Calculated properties

## RbScTe2 (R-3m), under uniaxial strain of +1% in the [1-100] direction
DFT-HSE06 results
calculated energy band gap: 1.64 eV

## Ta4Rh3 (P6/mmm)
MS-PBEl results
calculated energy band gap: 0.00 eV

## SiN2 (Pa-3), +1.2% biaxial strain in the (001) plane
DFT-r2SCAN results
calculated energy band gap: 5.61 eV

## Hf2ZrSeTe5 (P3m1), at a pressure of 2 GPa
rVV10 results
calculated energy band gap: 0.00 eV